DFT results

compound, space group, case, method, result
TaNb3N4, R-3m, at 7.5 GPa, r2SCAN meta-GGA, density of states N(E) averaged over approximately E_F ± 0.2 eV 0.426 states/eV per atom
TiCo2Ga, P4/mmm, on the lattice of TiCo2Al, DFT (PBEsol), density of states N(E) averaged over approximately E_F ± 0.2 eV 0.637 states/eV per atom; average Fermi velocity 2.773 10⁵ m/s; spin polarization P close to the Fermi level 20.67 %; maximum local spin moment 0.392 μB